PET-MAD-S 1.6 (machine-learned potential) predicts that a neutral As_Al center (site 1 of 2) in Al2Ga4PAs5 [P1] (24 atoms per supercell, pure elements as reference) has a formation energy E_f of 2.61 eV.
r2SCAN gives Ni6Pt4CoFe [Immm] a density ρ of 13.83 g cm⁻³, an average nearest-neighbour interatomic distance of 2.546 Å, a cell parameter a of 3.720 Å, a cell parameter along the b axis of 7.295 Å, a c of 11.04 Å and a Pt–neighbour distance averaged over the 12 closest atoms of 2.619 Å.
optB88-vdW predicts that the (11-20) surface plane of TlBaAs [P3m1] (6.9 Å thin film) (remark: doubtful: it includes the strain energy of another functional's geometry) has a surface energy σ of 0.57 J/m2.
PBEsol predicts that a neutral Au_i center in In2CuAu9 [P4/mmm] (24 atoms per supercell) has a N(E) within ~0.4 eV of EF of 0.305 states/eV per atom.